C13H15N3O2 in P2_1/m by r2SCAN+rVV10 -> formation energy -0.14 eV/atom
K2ZrRe2N6 in C2/m by r2SCAN -> formation energy -0.62 eV/atom